First-principles data

* BiTaTe4 (100) surface in Pmn21, no. 31, 3.9 Å thick: PW91 (remark: doubtful: it includes the strain energy of another functional's geometry) surface energy 0.13 J/m2
* CoNiTi2O6 in R3: DFT-PBEsol (remark: not the ground state) formation energy -2.12 eV/atom